DFT results

We ran GGA-PBE on Co3ZnN (Pm-3m) (no spin) and found that its calculated energy gap is 0.00 eV.
We ran GGA-PBEsol on ordered Sc0.8In0.2N (I4/mmm, no. 139) (+0.75% (001) biaxial strain) and found that its calculated energy gap is 0.19 eV.